Calculated properties

1. a-InGaZnO₄ at a low density of 5.53 g/cm³, 24 In atoms, defect-free, melt-quenched sample 2: HSE06 on r²SCAN geometries (remark: such values missed their lab check, which had only other elements; a learned potential made the glass) site-averaged absolute value of C_Q for ¹¹⁵In (all In sites) 210 MHz, average absolute nuclear quadrupole coupling constant (C_Q) of ¹¹⁵In for the 12 sites with 5-fold oxygen coordination 248 MHz, average absolute nuclear quadrupole coupling constant (C_Q) of ¹¹⁵In for the 12 sites with 6-fold oxygen coordination 173 MHz
2. adsorbed CHCOH on Ni(111): detailed balance with unit sticking on RPBE//rev-vdW-DF2 (remark: the same calculation in rev-vdW-DF2 missed its lab check on binding energies) base-10 logarithm of the desorption rate constant in s⁻¹ at 200 °C -6.3, base-10 logarithm of the desorption rate constant in s⁻¹ at 300 °C -2.1, base-10 logarithm of the desorption rate constant in s⁻¹ at 400 °C 0.8
3. charge-compensated Al-doped HfO₂, space group Pbcn (No. 60), 6.25% cation-site doping, 1.56% of O sites vacant, in-plane lattice fixed to the polar phase's (001) plane at -3% biaxial strain, most stable orientation of this phase, one Hf₃₀Al₂O₆₃ special quasirandom structure: DFT-PBEsol (remark: not checked against measurements) shortest lattice parameter of the pseudocubic cell 4.848 Å, intermediate pseudocubic lattice parameter 5.062 Å, longest pseudocubic axis 5.742 Å
4. β-Si3N4(10-10) with 4.5 NH2 and 4.5 NH per nm², surface N atom (bonded to 2 H and Si, and to Hf of the adsorbate; donating an H bond to N; level with the adsorbate-free surface's top heavy atom) beside the adsorbed product of the step N-H* + Hf(NMe2)4 → N-Hf(NMe2)3* + HNMe2, coverage 0.76 per nm²: PBEsol ΔSCF on r²SCAN+rVV10 geometries (remark: its lab check passed, but had no case like this; the product may have lower forms) N 1s binding energy (referenced to the vacuum level of the adsorbate-free surface, calibrated to one measured line) 402.62 eV, XPS chemical shift of N 1s from the substrate component 1.14 eV
5. CH2CHO adsorbed on W(110): rev-vdW-DF2 (remark: this method missed its lab check) ΔE_f (vs. CH₄(g), H₂O(g), H₂(g)) 0.56 eV
6. Cu₂O(100) model of the Cu native oxide, with 5.6 bridging OH sites per nm², reaction Ru(cymene)(chd) → C16H21Ru* + H* (by C-H scission; Ru(cymene)(chd) = (1,3-cyclohexadiene)(p-cymene)ruthenium), 1.43 nm² supercell: HSE06-D3(BJ)//r²SCAN+rVV10 (remark: r2SCAN+rVV10 missed its lab check on barriers; a lower path may exist) saddle-point energy relative to the isolated reactants 0.29 eV
7. freestanding (001)-oriented Hf₀.₅Zr₀.₅O₂ thin film 6 cation layers thick, cut from the ferroelectric orthorhombic Pca2_1 phase, polar axis c, Hf and Zr in alternate planes, with 2 × (O added as a peroxide) on each face per 26 Å² cell, faces named by its polarization as cut: HSE06 on r²SCAN+rVV10 geometries (remark: not checked against measurements; the film left that phase as it relaxed, and what it became depends on the search) slab energy in excess of the bulk crystal and free O₂ at 0 K, divided by the total area of both surfaces 2.018 J m⁻², energy above the monoclinic bulk (space group P21/c), with O₂ referenced to the free molecule at 0 K 622.2 meV per cation, E_vac(P+ face) − E_vac(P− face) -1.14 eV
8. titanium monosilicide (Pnma), oxygen atoms inserted at random interstitial positions, concentration of 3.1 per 100 host sites: r²SCAN on PBEsol geometries rough proportion of the projected density of states (PDOS) at the Fermi energy due to titanium 94 %, rough proportion of the projected density of states (PDOS) at the Fermi energy due to silicon 5 %, rough proportion of the projected density of states (PDOS) at the Fermi energy due to oxygen 1 %
9. CCCHCO* → CHCC* + CO* on Si-terminated CoSi₂(111): r²SCAN+rVV10//rev-vdW-DF2 (remark: the same calculation in rev-vdW-DF2 missed its lab check) activation barrier relative to the adsorbed reactant 0.98 eV
10. atomic F adsorbed on Al/Ni-terminated NiAl(110): optB88-vdW//rev-vdW-DF2 (remark: the same calculation in rev-vdW-DF2 missed its lab check on binding energies) adsorption free energy in the harmonic approximation at 200 °C and 10 Pa -3.95 eV, adsorption free energy in the harmonic approximation at 300 °C and 10 Pa -3.76 eV, adsorption free energy in the harmonic approximation at 400 °C and 10 Pa -3.56 eV
11. gaseous TaCl5(NH3), name: amminepentachlorotantalum: ωB97M-V//ωB97X-D3(BJ) proportion of Cl 3p character in the vertically ionised molecular orbital 100 %, RMS radius of the orbital vacated by vertical ionization 2.5 Å
12. C at the asymmetric 82° grain boundary (-1 3 -2)/(-1 0 1) in C54 TiSi2, lowest arrangement found, 4.97 solute atoms per nm², with a the shortest axis and c the longest: DFT-r2SCAN minimum C-Si internuclear distance 1.84 Å, mean net atomic charge of the C solutes from Bader analysis -2.56 e, mean Voronoi cell volume of solute C 9.4 Å^3
13. a-In-Ga-Zn-O (In:Ga:Zn = 1:3:2) containing an Cl_i defect, at a site where it relaxes in charge state -1 to a chloride ion with one Cl–Zn bond of 2.35 Å and two Cl–In bonds of 2.54 and 2.67 Å, Fermi level at the CBM, relative to ½Cl₂: DD-PBE0 (remark: a learned potential made the glass; not checked against measurements; one site in one model) formation energy in charge state -1 -1.06 eV
14. SrF₂(111) facet, reaction Sr* + 2 F* + CH4(g) → Sr vacancy + SrF(CH3)(g) + HF(g) at a top Sr atom (originally bonded to 7 F), 1.29 nm² surface cell: r²SCAN+rVV10 (remark: this method missed its lab check on which materials etch) ΔE_overall per atom removed 9.60 eV
15. CH₃CH₂CH₃(ads) → CH₃CH₂CH₂(ads) + H(ads) on the Rh(211) surface: rev-vdW-DF2 C-H separation at the saddle point for the dissociating bond 1.57 Å, ν_imag of the transition state (magnitude, slab frozen) 762 cm⁻¹, net charge on the adsorbate at the saddle point (Bader partitioning) -0.04 e, zero-point energy contribution to the forward activation barrier -0.14 eV
16. the aqueous cleavage of the Si-O bond of Si(CH3)3-OSiH3 (a cluster model of a low-k organosilicate) by water (helped by F⁻), 3 further explicit waters, etchant at 1 mol/L, direct path with no adduct: r²SCAN-D4/SMD//B3LYP-D4 (remark: this method missed its lab check) activation free energy at 25 °C (largest rise from the reactants or any earlier minimum) 111.7 kJ mol⁻¹, log10 of the reaction rate per bond in 1/s from the Eyring equation at 25 °C with 1 M etchant -6.8
17. the gas-phase dissociative ionization e⁻ + SbH2(NCO) → SbH(NCO) + H⁺ + 2 e⁻: ωB97M-V//ωB97X-D3(BJ) (remark: not checked against measurements) minimum energy thermochemically required for the reaction at 0 K 16.13 eV
18. tetragonal (P42/nmc) phase of HfO₂ doped with Al on 12.5% of cation sites, with 3.12% of the O sites vacant for charge compensation, in-plane lattice fixed to the polar phase's (001) plane at 0% biaxial strain, most stable orientation of this phase, one Hf₂₈Al₄O₆₂ special quasirandom structure: r²SCAN+rVV10 (remark: the tetragonal cell is distorted, and is tetragonal only on average) density 9.663 g/cm3, effective polar-mode frequency 272 cm⁻¹
19. rearranged, fluorinated (-111) surface of monoclinic ZrO₂ with fluorine on it, after exchange of 1.5 oxygen atoms per square nanometer for 2 F each, 1.33 nm² surface cell: r²SCAN+rVV10 (remark: a rebuilt layer, which a real surface needn't reach) shift of the vacuum level from the unmodified surface, relative to the potential deep in the slab -0.49 eV
20. CH₃C(C)C(CH)CH₃(ads) → CH₃C(C)C(C)CH₃(ads) + H(ads) on the Ru(10-11) surface: RPBE//rev-vdW-DF2 (remark: not checked against measurements) ΔE of reaction with adsorbates at infinite separation -0.47 eV
21. a-InZnO (In:Zn = 1:5), O atom (bonded to 1 In and 3 Zn; 2.85 Å from the defect) at an O vacancy (charge 0; the missing O was bonded to 4 Zn; nearest metals Zn at 1.5 Å, Zn at 1.8 Å, Zn at 2.0 Å, Zn at 2.4 Å and Zn at 3.2 Å): LAK on r²SCAN geometries (remark: such values missed their lab check; a learned potential made the glass) ¹⁷O NMR quadrupolar coupling parameter C_Q 2.40 MHz
22. tetragonal (P42/nmc) phase of HfO₂ doped with Pb on 3.12% of cation sites, with 1.56% of the O sites vacant for charge compensation, zero stress, one Hf₃₁PbO₆₃ special quasirandom structure (SQS): DFT-r2SCAN (remark: the same calculation in r2SCAN+rVV10 missed its lab check; the tetragonal cell is distorted, and is tetragonal only on average) tr(ε^S)/3 (static, relative) 30.1, lowest principal clamped static permittivity ε^S 22.8, middle principal static relative permittivity at fixed strain 33.6, highest principal static k value at fixed strain 33.8
23. β-gallium oxide, carbon at the oxygen position complexed with chlorine at the oxygen position (C(O)–Cl(O)), net charge +1, at the O lattice position having 3 Ga atoms 1.84 to 1.94 Å away: DFT-r2SCAN (remark: such values missed their lab check, which had only other elements) initial-state ΔBE(Ga 2p) vs. defect-free crystal (single atom at r = 4.1 Å from defect center) 0.77 eV, initial-state ΔBE(Ga 2p) vs. defect-free crystal (single atom at r = 4.7 Å from defect center) 0.55 eV
24. HF adsorbed on the clean α-Al₂O₃(0001) surface, coverage 0.73 per nm², reacted: split into F (on Al) and H (on O), 1 F-H bond opened: r²SCAN+rVV10 (remark: not checked against measurements) adsorption energy of the reacted state relative to the gas-phase molecule (negative if exothermic) -2.45 eV